surface reaction CpH_ads → Cp_ads + H_ads on NbSi2(10-12) with Si termination by r²SCAN+rVV10//rev-vdW-DF2 (remark: the same calculation in rev-vdW-DF2 missed its lab check; the surface itself rearranges) => activation barrier relative to the adsorbed reactant 1.00 eV, energy of the activated complex relative to the reactant in the gas phase -0.60 eV
amorphous oxide with a metal composition of In:Ga:Zn = 3:2:1, O atom (neighbours Ga at 1.80 Å (which has 4 O), Ga at 1.84 Å (3 O), Zn at 1.97 Å (4 O); 3.05 Å from the defect) at an O vacancy (charge +1; the missing O was bonded to 1 In, 1 Ga and 1 Zn; nearest metals Ga at 1.9 Å, Zn at 2.5 Å, In at 2.6 Å, In at 3.1 Å and Ga at 3.4 Å) by HSE06 on r²SCAN geometries (remark: not checked against measurements; a learned potential made the glass; it may ionize in a larger cell; this form is never the stable one in HSE06) => ¹⁷O isotropic hyperfine coupling constant -44.8 MHz, principal value of A(¹⁷O) with the smallest magnitude -36.3 MHz, ¹⁷O hyperfine principal value (intermediate in magnitude) -36.8 MHz, largest-magnitude principal value of the ¹⁷O hyperfine tensor -61.2 MHz
orthorhombic Al2Ti [Cmmm], Al_{i}, with the a axis shorter than b by r²SCAN + transition-state theory with r²SCAN vibrations (remark: this method missed its lab check on diffusion in compounds; the barrier is too low for transition-state theory) => log10 D_d ∥ c (defect diffusivity in cm²/s, T = 300 °C) -3.2
F-terminated β-Ga2O3(010) (11.6 F/nm²), ligand transfer F* + Al(CH3)3 → CH3* + AlF(CH3)2, which hands CH3 to a top Ga atom (originally bonded to 3 F and 2 O), 1.37 nm² cell by ωB97M-V//r²SCAN+rVV10 (remark: not checked against measurements; a ligand has nearly transferred in the adsorbed state; the surface is metastable, as it has a lower form) => adsorption energy before reaction (negative if bound) -2.32 eV
cubic HfN [Fm-3m], Mo randomly substituted for Hf, 2.9 per 100 lattice sites, or 6% of the Hf sites by LDA on PBEsol geometries => density of states at the Fermi level 0.29 states/(eV atom)
non-crystalline In-Zn oxide of metal composition In:Zn = 1:3, Zn atom (bonded to 3 O; to 4 O without the defect; 2.51 Å from the defect) at an O vacancy holding two H (charge +2; as one H on metal and a hydroxyl; the missing O was bonded to 1 In and 3 Zn; nearest metals Zn at 1.9 Å, Zn at 1.9 Å, In at 2.4 Å, Zn at 2.5 Å and Zn at 3.0 Å) by r2SCAN (remark: such values missed their lab check; a learned potential made the glass) => ⁶⁷Zn quadrupole coupling constant (C_Q) 48.4 MHz, asymmetry η_Q of the quadrupole coupling tensor 0.41
Si(100)-(2×1)-H phase with all dimers doubly occupied as H–Si–Si–H, band of the skeletal bend at N bonded to two C and Si (mixed with the motion of the slab's own bonds; one mode per cell) at the reacting site after the step Si-H* + Hf(NEtMe)4 → Si-NEtMe* + HfH(NEtMe)3, 1.2 nm² cell by PBEsol (remark: not checked against measurements; the product may have lower forms; less sure, as it couples to atoms that were held; rough, from few k-points) => integrated IR absorption intensity per cell, summed over both in-plane polarisations 28 km/mol
pristine Ru(0001), C atom (in C14H17Ru; bonded to 2 H and C, and to 2 Ru of the surface) of the adsorbed product of the step Ru(EtCp)2 → C14H17Ru* + H* (Ru(EtCp)2 dissociates at a C-H bond of an ethyl's CH3), coverage 0.99 per nm² by r²SCAN on r²SCAN+rVV10 geometries (remark: the product may have lower forms) => Bader charge on C in the ground state -0.25 e, Bader charge of C with the core hole (hole charge included) -1.04 e, screening electrons gained by the adsorbate with the core hole (Bader count, which overstates charge transfer) 0.75
O vacancy near the interface of monoclinic ZrO2(001) on amorphous SiO2, 5.9 Å into the monoclinic ZrO2 from interface 1, at a site bonded to 3 Zr by HISS (remark: one site in one model; the same calculation in HSE06 missed its lab check) => effective correlation energy U_eff at charge state +1 0.55 eV, effective correlation energy U_eff at charge state 0 1.10 eV, effective correlation energy U_eff at charge state -1 0.32 eV
ZnEt2 adsorbed on bare NiSi(010), in the setting Pnma, whose b is the shortest axis, coverage 0.44 per nm², intact by rev-vdW-DF2 (remark: not checked against measurements; the thin slab distorts; the surface is metastable, as it has a lower form; at best metastable, as a reacted form is lower in r2SCAN+rVV10) => adsorption energy E_ads (negative = exothermic) -1.13 eV
intermediate of the gas-phase ligand exchange CoCp2 + AlH3 → CoHCp + AlH2Cp, doublet, with both the old and the new bonds by PW6B95-D3(BJ)//ωB97X-D3(BJ) (remark: not checked against measurements) => enthalpy change from the free reactants at 298 K -59.5 kJ/mol
second transition state in the aqueous cleavage of the Si-Si bond of SiH2(OH)-SiH2F (a cluster model of silicon) by OH⁻, 3 further explicit waters, etchant at 1 mol/L, associative path; at this point: Si-Si breaks by ωB97M-V/SMD//B3LYP-D4 => Wiberg bond order between the central Si and the leaving Si 0.37, intrinsic atomic orbital partial charge on the central silicon atom 1.25 e, intrinsic atomic orbital (IAO) charge of the departing silicon 0.31 e
orthorhombic RuSb [Pnma], r2SCAN structure, axes b < a < c by r2SCAN => average Fermi velocity 3.65 ×10⁵ m/s
GaSb, F_{Sb}, neutral, F relaxed off the site, like an interstitial beside a vacancy, 1e20 defects/cm³ by HSE06 (partly with r²SCAN force constants) + T-matrix and Boltzmann transport (remark: the same calculation in r2SCAN missed its lab check; from a small supercell, whose images affect the defect strongly) => thermal conductivity (lattice part, 200 K) 17.4 W m-1 K-1, thermal conductivity (lattice part, 400 K) 11.3 W m-1 K-1, thermal conductivity (lattice part, 600 K) 8.58 W m-1 K-1
the aqueous cleavage of the Si-C bond of Si(CH2SiH3)2F-CH2SiH3 (a cluster model of SiC or SiCO) by HF, 3 further explicit waters, etchant at 1 mol/L, associative path by ωB97M-V/SMD//B3LYP-D4 (remark: this method missed its lab check) => ΔG of the reactant complex vs. separated reactants (25 °C) 28.1 kJ/mol, G_rel of the intermediate (adduct, 25 °C, separated reactants as reference) 64.7 kJ/mol, Gibbs free energy of TS2 (Si–C bond cleavage with 2 H transfers) relative to the separated reactants at 25 °C 164.6 kJ/mol, G(product complex) − G(separated reactants) at 25 °C -75.1 kJ/mol
AlN, Zr_{i}, in the lowest form on its migration path by PBEsol (remark: not checked against measurements) => ΔV_rel (q = +2, E_F = E_V) 23.4 Å³, relaxation volume for q = +2, E_F at the CBM 36.6 Å³
single Al adatom on clean ZrN(100), unreacted with the surface by PBEsol (remark: the same calculation in r2SCAN+rVV10 missed its lab check) => energy gain on adsorption of an isolated atom, E(slab) + E(free atom) − E(adatom/slab) 3.37 eV
polar orthorhombic (Pca21) HfO2 with Be on 6.25% of the cation sites and compensating vacancies on 3.12% of the O sites, stress-free, one quasi-random Hf30Be2O62 cell by r²SCAN+rVV10 (remark: not checked against measurements) => polycrystalline bulk modulus in the Hill approximation 207 GPa, shear modulus (Voigt–Reuss–Hill average) 100 GPa
reaction Ti(N(CH3)2)3Cp(g) + 2 SiH3CH3(g) → TiSi2(s) + 7/5 CpH(g) + 3 CH3NCH2(g) + 29/5 H2(g) by CCSD(T) with measured sublimation enthalpies and rev-vdW-DF2's formation energy of the solid => reaction enthalpy ΔH at T = 298 K 5.06 eV
gas-phase oxidative addition MoCp(CO)(NO) + CH3CH2I → Mo(C2H5)CpI(CO)(NO) by transition-state theory with Eckart tunneling on ωB97M-V//ωB97X-D3(BJ) (ωB97X-V for some structures) (remark: this method missed its lab check on rates; may be far slower at low pressure; backside and radical paths weren't searched) => log₁₀ reaction probability per collision (100 °C, high-pressure limit) -8.2, log₁₀ reaction probability per collision (200 °C, high-pressure limit) -7.8, log₁₀ reaction probability per collision (300 °C, high-pressure limit) -7.5, log₁₀ reaction probability per collision (400 °C, high-pressure limit) -7.3
non-crystalline Ga-Zn oxide of metal composition Ga:Zn = 1:5, O atom (bonded to 1 Ga and 2 Zn; 3.72 Å from the defect) at interstitial H (charge -1; as H on metal; nearest metals Zn at 1.6 Å, Zn at 1.7 Å, Zn at 3.2 Å, Zn at 3.2 Å and Zn at 3.2 Å) by LAK on r²SCAN geometries (remark: such values missed their lab check; a learned potential made the glass; usually not the lowest form at this charge; the sign means little, as η is near 1) => nuclear quadrupole coupling constant C_Q of ¹⁷O -4.43 MHz
the reaction AlH(CH3)2* → Al(CH3)2* + H* on Al-terminated θ-CuAl2(001) precovered with 2.2 acac per nm², 1.83 nm² cell, acac: acetylacetonate by optB88-vdW//rev-vdW-DF2 (remark: the same calculation in rev-vdW-DF2 missed its lab check on clean surfaces' barriers; the layer has a lower arrangement that the search missed; the surface itself rearranges; counts from the reactant's rearranged layer) => energy of the activated complex relative to the reactant in the gas phase -0.92 eV
gas-phase dissociative ionization e⁻ + Ru(MeCp)2 → Ru(MeCp)⁺ + MeCp + 2 e⁻ by r²SCAN-D4//ωB97X-D3(BJ) (remark: not checked against measurements) => 0 K thermochemical threshold energy 11.34 eV
α-BeO, Si_{Be}, charge +2, no free-carrier scattering, 1e20 defects/cm³, averaged over directions by PBEsol (partly with r²SCAN force constants) + T-matrix and Boltzmann transport (remark: the same calculation in r2SCAN missed its lab check on dopants that give free carriers; the defect's scattering is probably a little low; the force constants are rough) => lattice thermal conductivity reduction at 300 K 45 %, defect-induced thermal resistivity at 300 K 2.2 m K/kW
the gas-phase reaction SiCpMe3 → SiMe3 + Cp by ωB97M-V//PBE0-D3(BJ) (remark: not checked against measurements) => bond dissociation enthalpy, ΔH_298 325.2 kJ/mol, Gibbs energy change on reaction at 298 K and 1 bar 270 kJ/mol, Gibbs energy change on reaction at 500 K and 1 bar 231 kJ/mol, Gibbs energy change on reaction at 700 K and 1 bar 193 kJ/mol
SiO adsorbed on tetragonal MoSi2(110) with mixed Mo/Si termination by detailed balance with unit sticking on optB88-vdW//rev-vdW-DF2 (remark: the same calculation in rev-vdW-DF2 missed its lab check on binding energies) => desorption rate constant at 200 °C, log10(k/s⁻¹) -7.4, desorption rate constant at 300 °C, log10(k/s⁻¹) -3.2, desorption rate constant at 400 °C, log10(k/s⁻¹) -0.3
interstitial H in amorphous InGaZnO4 of low density (5.53 g/cm³), charge -1, as a hydroxyl whose O is bonded to In at 2.12 Å, In at 2.23 Å, In at 2.58 Å, with the next O 1.75 Å from H by r2SCAN (remark: a learned potential made the glass; this method's wavenumbers just missed their lab check) => harmonic O–H stretch wavenumber 3438 cm⁻¹, O–H bond length 0.978 Å, net charge on H by Bader partitioning 0.61 e
CH3CH dissociation into CH3 and CH on the Al-terminated (110) surface of γ-TiAl by rev-vdW-DF2 (remark: not checked against measurements) => reaction energy with each species adsorbed separately 0.01 eV
a-HfO2 with an OH site density of 6.7 sites/nm², reaction [C4H9O3P]H* + Hf(NMe2)4 → [C4H9O3P]Hf(NMe2)3* + HNMe2 (Hf(NMe2)4 = tetrakis(dimethylamido)hafnium) at a full inhibitor layer of butylphosphonic acid (bound by BuPO3H2 + OH* → PC4H10O3* + H2O; 3.3 per nm²), less one molecule per cell,, 1.19 nm² cell by optB88-vdW//r²SCAN+rVV10 (remark: not checked against measurements; from a constrained structure, not a true saddle; one patch of a glass that a learned potential made; the top may be a constrained point on the way into the layer; the true top may be higher) => E_TS relative to the separated reactants -0.71 eV, barrier height measured from the adsorbed state 0.57 eV
bare W(110) surface, reaction Zr(NMe2)4 → Zr(NMe2)3* + NMe2* (Zr(NMe2)4 = tetrakis(dimethylamido)zirconium) at a full inhibitor layer of butanethiol (bound by BuSH → C4H9* + S* + ½ H2; 2.7 per nm²), 1.48 nm² cell by r²SCAN+rVV10 (remark: not checked against measurements; the inhibitors move aside, over an unknown barrier) => reaction energy to the adsorbed products, relative to the separated reactants -0.41 eV
pyridine adsorbed on α-cristobalite SiO2(101) with 2.4 OSiMe3 and 2.4 OH per nm², coverage 0.61 per nm², intact by ωB97M-V//r²SCAN+rVV10 (remark: not checked against measurements; one of several forms of this termination) => adsorption energy E_ads (negative = exothermic) -0.80 eV
free pair of neutral boron and silver atoms, lowest electronic state found, head-on collision, by centre-of-mass energy by scalar-relativistic ωB97M-V (remark: not checked against measurements) => turning-point distance for a collision energy of 1000 eV 0.3881 Å, turning-point distance for a collision energy of 3000 eV 0.2471 Å